Calculated properties

[r2SCAN meta-GGA] LaPd2Sn (Pnma): mean Bader basin volume (La) = 22.5 Å³, mean Bader basin volume (Pd) = 22.3 Å³, mean Bader basin volume (Sn) = 21.7 Å³
[r2SCAN meta-GGA] TlFr2F5 (P4/mmm, no. 123): mean Bader basin volume (Fr) = 40.8 Å³, mean Bader basin volume (Tl) = 14.6 Å³, mean Bader basin volume (F) = 17.2 Å³
[r2SCAN meta-GGA] In6PoO12 (R-3, no. 148): mean Bader basin volume (In) = 11.9 Å³, mean Bader basin volume (Po) = 11.8 Å³, mean Bader basin volume (O) = 13.1 Å³
[r2SCAN+rVV10] BiSc2Sb (P6_3/mmc, no. 194): mean Bader basin volume (Sc) = 12.5 Å³, mean Bader basin volume (Bi) = 40.5 Å³, mean Bader basin volume (Sb) = 39.2 Å³
[r2SCAN meta-GGA] Ta4AuSiC2 (P-6m2): mean Bader basin volume (Ta) = 12.8 Å³, mean Bader basin volume (Au) = 22.7 Å³, mean Bader basin volume (Si) = 17.8 Å³, mean Bader basin volume (C) = 11.3 Å³
[r2SCAN meta-GGA] monoclinic lithium metaborate: mean Bader basin volume (Li) = 3.0 Å³, mean Bader basin volume (B) = 1.5 Å³, mean Bader basin volume (O) = 16.2 Å³
[r2SCAN+U] InUBr6 (R-3): mean Bader basin volume (In) = 30.9 Å³, mean Bader basin volume (U) = 18.9 Å³, mean Bader basin volume (Br) = 40.6 Å³
[r2SCAN+rVV10] La2NI2F (Ibam, no. 72): mean Bader basin volume (La) = 21.1 Å³, mean Bader basin volume (N) = 14.7 Å³, mean Bader basin volume (I) = 45.3 Å³, mean Bader basin volume (F) = 13.2 Å³
[r2SCAN meta-GGA] SrRh4Si3 (P4/mmm): mean Bader basin volume (Sr) = 17.1 Å³, mean Bader basin volume (Rh) = 18.9 Å³, mean Bader basin volume (Si) = 13.4 Å³
[r2SCAN meta-GGA] Zr3V3C (Fd-3m): mean Bader basin volume (Zr) = 16.1 Å³, mean Bader basin volume (V) = 17.7 Å³, mean Bader basin volume (C) = 15.0 Å³
[r2SCAN meta-GGA] AgRh2Ca4 (I4/mmm, no. 139): mean Bader basin volume (Ca) = 15.3 Å³, mean Bader basin volume (Rh) = 37.0 Å³, mean Bader basin volume (Ag) = 34.9 Å³
[r2SCAN meta-GGA] MgRuZn6 (C2/m): mean Bader basin volume (Mg) = 5.5 Å³, mean Bader basin volume (Ru) = 20.3 Å³, mean Bader basin volume (Zn) = 14.7 Å³
[r2SCAN meta-GGA] Zn4Ag3Co (P4/mmm, no. 123): mean Bader basin volume (Co) = 12.7 Å³, mean Bader basin volume (Ag) = 17.6 Å³, mean Bader basin volume (Zn) = 12.9 Å³
[r2SCAN meta-GGA] Y6Pb8OF32 (R-3, no. 148): mean Bader basin volume (Pb) = 20.6 Å³, mean Bader basin volume (Y) = 11.6 Å³, mean Bader basin volume (O) = 13.1 Å³, mean Bader basin volume (F) = 13.7 Å³
[r2SCAN meta-GGA] Rh2Mg4Y (P4_2/mnm, no. 136): mean Bader basin volume (Y) = 17.9 Å³, mean Bader basin volume (Mg) = 7.2 Å³, mean Bader basin volume (Rh) = 45.2 Å³
[r2SCAN meta-GGA] Al4Au3La2Si (P-4m2, no. 115): mean Bader basin volume (La) = 22.3 Å³, mean Bader basin volume (Au) = 33.0 Å³, mean Bader basin volume (Al) = 9.0 Å³, mean Bader basin volume (Si) = 25.4 Å³